crystal; case; theory; remark; result
ClF₃ on the clean Ti-terminated TiN(111) surface; coverage 1.08 per nm², reacted: split into Cl (on Ti) and 3 × F (on Ti), 3 Cl-F bonds opened; rev-vdW-DF2; -; shortest bond from adsorbate Cl to surface Ti 2.47 Å
HfCl4 adsorbed on fluorinated anatase TiO2(001), with 4.7 terminal F per nm²; undissociated, 0.78 molecules/nm²; r²SCAN+rVV10; the real surface's reconstruction is left out; "shortest bond from adsorbate Cl to surface Ti 2.41 Å; shortest bond from adsorbate Hf to surface O 2.10 Å; largest change in Hf-Cl bond length on adsorption 0.324 Å"